{"formula": "Ta3NbNi8Cu4", "sg": "Fmm2", "xc": "r2SCAN meta-GGA", "mean distance from Ta to its 12 nearest neighbours [Å]": 2.604}
{"formula": "TaW3Mo4Ru4Pt4", "sg": "Immm", "xc": "r2SCAN meta-GGA", "mean distance from Ta to its 12 nearest neighbours [Å]": 2.792}
{"formula": "TaMo₅Pt₁₀", "sg": "Immm, #71", "xc": "r2SCAN meta-GGA", "mean distance from Ta to its 12 nearest neighbours [Å]": 2.783}